First-principles data

MoTeSe in R3m
functional: r²SCAN+rVV10
remark: without LO-TO splitting
maximum zone-center phonon frequency (no LO-TO splitting): 322 cm^-1

Nb3Te in Pm-3n, temperature: 300 K
functional: r²SCAN
median free path of the heat carriers: 35 nm
median vg of heat-carrying phonons: 2.2 km s⁻¹
median relaxation time τ of the heat carriers: 17 ps

Bi2In4S9 in P2_1/m, temperature: 300 K
functional: r²SCAN+rVV10
frequency at 50% cumulative lattice thermal conductivity for 100 nm grains: 47 cm^-1
frequency at 90% cumulative lattice thermal conductivity for 100 nm grains: 157 cm^-1

Bi6SeO12 in R-3
functional: r²SCAN
average self-force constant of Bi: 199 N/m
average self-force constant of Se: 466 N/m
average self-force constant of O: 145 N/m

AlH3 in R-3c, conduction electrons
functional: HSE06 with spin–orbit coupling
thermoelectric power (TEP) at 300 K with doping of 1e+18 per cubic centimetre: -352 μV/K
thermoelectric power (TEP) at 300 K with doping of 1e+19 per cubic centimetre: -168 μV/K
thermoelectric power (TEP) at 300 K with doping of 1e+20 per cubic centimetre: -48 μV/K

Sr2Zn(OH)6 in P2_1/c
functional: r²SCAN
Sr-projected mean phonon frequency: 132 cm^-1
Zn-projected mean phonon frequency: 159 cm^-1
O-projected mean phonon frequency: 349 cm^-1
H-projected mean phonon frequency: 1669 cm^-1

CaNb2F12 in C2
functional: r²SCAN+rVV10 and r²SCAN
remark: signs depend on the cell's orientation
piezoelectric strain tensor component d34: -1.7 pC/N
piezoelectric strain tensor component d36: 0.1 pC/N

GaRuO4 in P21/c
functional: r²SCAN
O a-axis RMS displacement at 298 K: 0.070 Å
rms displacement of O along the b axis at 298 K: 0.073 Å
square root of the c-axis mean-square displacement (MSD) of O at 298 K: 0.070 Å

gamma-Nb4N3 in I4/mmm
functional: r²SCAN
phonon energy at 50% accumulation of the 77 K electrical resistivity: 16 meV

NiAs-type TiS
functional: r²SCAN
a-axis plasma energy: 3.4 eV
ωp (E ∥ c): 3.4 eV

Cs3Al2F9 in P6_3/mmc, temperature: 300 K
functional: r²SCAN
κL along a: 0.81 W m-1 K-1
κph ∥ b: 0.81 W m-1 K-1
LTC along the c-axis: 1.0 W m-1 K-1

SrZnVF6 in P312, at 300 K
functional: r²SCAN+U
3rd-order/2nd-order force ratio in percent for thermal displacements with classical statistics: 25
percent of heat-carrying phonon scattering due to four-phonon processes: 10
percent of lattice heat conduction due to interband phonon tunneling: 10

PuPO4 in P21/c
functional: r²SCAN and HSE06
optical dielectric constant: 3.48
ionic contribution to the dielectric constant: 8.74
refractive index (RI): 1.86
optical anisotropy Δn: 0.053
normal-incidence reflectance below the band gap: 0.091
clamped-ion polarisability: 7.98 Å³ per formula unit

LaHfSbO6 in P312, temperature: 600 K
functional: r²SCAN
lattice thermal conductivity (kL): 3.1 W m-1 K-1
lattice thermal conductivity without isotope scattering: 3.1 W m-1 K-1
phonon thermal conductivity for a grain size of 100 nm: 2.5 W m-1 K-1
lattice thermal diffusivity: 1.1 mm²/s
CV per unit volume: 2.67 MJ/(m³ K)
anharmonic phonon linewidth as a percentage of phonon frequency (weighted by heat capacity): 3.0

ordered Ga0.25Al0.75Sb in P-43m
functional: r²SCAN+rVV10 and r²SCAN
maximum longitudinal piezoelectric stress coefficient: 0.13 C/m2
maximum longitudinal piezoelectric coefficient d33*: 1.6 pC/N
maximum shear piezoelectric charge constant: 2.8 pC/N
unsigned hydrostatic piezo coefficient dh: 0.0 pC/N
effective g33 along the optimum direction: 14.5 mV m/N
maximum k_t²: 0.1 %

Cr2ReO6 in P4_2/mnm, temperature: 600 K
functional: r²SCAN+U
frequency at 50% cumulative lattice thermal conductivity for 100 nm grains: 114 cm^-1
frequency at 90% cumulative lattice thermal conductivity for 100 nm grains: 320 cm^-1

Ba4Mn3HfO12 in R-3m
functional: r²SCAN+U
remark: without LO-TO splitting
maximum zone-center phonon frequency (no LO-TO splitting): 797 cm^-1

Mg2MnNbO6 in P1, temperature: 600 K
functional: r²SCAN+U
frequency at 50% cumulative lattice thermal conductivity: 83 cm^-1
frequency at 90% cumulative lattice thermal conductivity: 254 cm^-1

Ba5LaO6 in C2/m
functional: r²SCAN
remark: without LO-TO splitting
maximum zone-center phonon frequency (no LO-TO splitting): 370 cm^-1

Rb3V2Br9 in P6_3/mmc
functional: r²SCAN+U+rVV10
vibrational Helmholtz free energy at 50 K: 18 meV atom⁻¹
vibrational Helmholtz free energy at 100 K: 9 meV atom⁻¹
vibrational Helmholtz free energy at 200 K: -22 meV atom⁻¹
vibrational Helmholtz free energy at 298 K: -65 meV atom⁻¹
vibrational Helmholtz free energy at 600 K: -242 meV atom⁻¹
vibrational Helmholtz free energy at 1000 K: -536 meV atom⁻¹

Li2TaNbO6 in P4mm
functional: r²SCAN
NLO coefficient d_powder: 9.51 pm/V
maximum second-order NLO coefficient d for co-polarized fundamental and SH waves: 11.4 pm/V
Miller's delta: 0.296 pm/V

CaIn2P2 in P6_3/mmc
functional: r²SCAN with spin–orbit coupling
remark: The undoped crystal's own electrons and holes change the coefficient by 10 μV/K or more up to 10¹⁸ per cm³ at 900 K, and the second set's often at heavier doping and lower temperature too. Those values hang on the gap, and on giving electrons and holes the same relaxation time. r2SCAN usually makes a gap too narrow. HSE06 gives these bands a gap of 1.12 eV
relaxation-time-normalized electrical conductivity of the undoped crystal at 600 K: 0.0015 ×10¹⁸ per Ω m s
relaxation-time-normalized electrical conductivity of the undoped crystal at 900 K: 0.041 ×10¹⁸ per Ω m s

AlSiP in P3m1, temperature: 300 K
functional: r²SCAN
κL along a: 97 W m-1 K-1
κph ∥ b: 97 W m-1 K-1
LTC along the c-axis: 84 W m-1 K-1

Tl2HfSe3 in P2_1/m, temperature: 300 K
functional: r²SCAN+rVV10
frequency at 50% cumulative lattice thermal conductivity for 100 nm grains: 27 cm^-1
frequency at 90% cumulative lattice thermal conductivity for 100 nm grains: 135 cm^-1

Zn3InAlSe6 in R3
functional: r²SCAN+rVV10 and r²SCAN
remark: signs depend on the cell's orientation
piezoelectric polarisation per unit strain, e11: 0.08 C/m2
piezoelectric polarisation per unit strain, e14: 0.03 C/m2
piezoelectric polarisation per unit strain, e15: -0.11 C/m2
piezoelectric polarisation per unit strain, e22: -0.02 C/m2
piezoelectric polarisation per unit strain, e31: -0.10 C/m2
piezoelectric polarisation per unit strain, e33: 0.10 C/m2

NiAsO4 in I41md
functional: r²SCAN+U
remark: without LO-TO splitting
maximum zone-center phonon frequency (no LO-TO splitting): 773 cm^-1

B20 RuSi, temperature: 600 K
functional: r²SCAN
3rd-order/2nd-order force ratio in percent for thermal displacements with classical statistics: 18
percent of heat-carrying phonon scattering due to four-phonon processes: 7
percent of lattice heat conduction due to interband phonon tunneling: 3

SrGeTeO6 in P312
functional: r²SCAN
remark: without LO-TO splitting
maximum zone-center phonon frequency (no LO-TO splitting): 715 cm^-1

SrRh2As2 in I4/mmm
functional: r²SCAN
remark: without LO-TO splitting
maximum zone-center phonon frequency (no LO-TO splitting): 242 cm^-1

CaInBr3 in Cmcm
functional: r²SCAN+rVV10
one-dimensional r.m.s. amplitude of vibration of calcium atoms at 298 K: 0.142 Å
one-dimensional r.m.s. amplitude of vibration of indium atoms at 298 K: 0.233 Å
one-dimensional r.m.s. amplitude of vibration of bromine atoms at 298 K: 0.165 Å

BaCo(CO3)F2 in P6_3
functional: r²SCAN+U and HSE06
11 component of the elastic stiffness tensor in Voigt notation: 132 GPa
12 component of the elastic stiffness tensor in Voigt notation: 73.0 GPa
13 component of the elastic stiffness tensor in Voigt notation: 37.5 GPa
33 component of the elastic stiffness tensor in Voigt notation: 81.9 GPa
44 component of the elastic stiffness tensor in Voigt notation: 32.4 GPa

Li8N2Se in I4_1md
functional: HSE
optical dielectric constant: 4.87
refractive index (RI): 2.21
optical anisotropy Δn: 0.008
normal-incidence reflectance below the band gap: 0.142
clamped-ion polarisability: 16.4 Å³ per formula unit